Na3Mg4CdOF11 [Pm], (100) surface
functional: r2SCAN+rVV10
surface energy per unit area: 0.9 J m⁻²

NaBa2Sr2SiS4 [P-4]
functional: r2SCAN meta-GGA
K0: 39 GPa

AlZr6Nb6N15 [C2/m]
functional: r2SCAN meta-GGA
total magnetic moment per atom: 0.0 μB/atom

Sr23HgZr4O32 [Cmmm]
functional: PBE0
formation energy per atom: -2.9 eV atom⁻¹

NaCu2Sn [P-3m1]
functional: r2SCAN+rVV10
formation energy per atom: 0.0 eV atom⁻¹

Ac2FeGaO6 [R32]
functional: r2SCAN meta-GGA
density: 8.98 g/cm3
energy relative to the most stable decomposition products: 6 meV/atom
cohesive energy per atom: 6.03 eV atom⁻¹

Cs3VSe4 [Pnma]
functional: HSE06 hybrid DFT
calculated direct band gap: 2.40 eV
calculated band-gap energy (incl. SOC): 2.37 eV

Ac2BiO2 [Cmce]
functional: r2SCAN meta-GGA
calculated energy band gap: 0.3 eV

ScIn5GaAl5TeS17 [P1]
functional: HSE06 hybrid DFT
formation energy per atom: -1.0 eV atom⁻¹

Li2HgSn2F12 (0001) [P312]
functional: r2SCAN+rVV10
surface energy per unit area: 0.6 J m⁻²

wurtzite MgS [P63mc]
functional: r2SCAN meta-GGA
electron density-of-states effective mass: 0.28 m0
DOS effective mass md* for holes: 1.82 m0
minimum energy separation to the next conduction band for states near the CBM: 1.19 eV
effective electron mass mn* in the direction of lowest mass: 0.28 m0
largest principal value of the conduction-band effective mass tensor: 0.29 m0
abs(Ec↑ − Ec↓): 0.00 eV

MnGa3Nb11WO36 [P1], (001) surface
functional: r2SCAN meta-GGA
remark: may be polar
surface energy per unit area: 0.7 J m⁻²

Hf4AsN4Te [P6_3/mmc]
functional: r2SCAN meta-GGA
K0: 150 GPa

OsTeS (221) [P2_13]
functional: r2SCAN+rVV10
remark: may be polar
surface energy per unit area: 1.6 J m⁻²

NbCu4In5 [P4/mmm]
functional: r2SCAN meta-GGA
formation energy per atom: 0.0 eV atom⁻¹

half-Heusler LiGaSn (110)
functional: r2SCAN meta-GGA
workfunction: 3.7 eV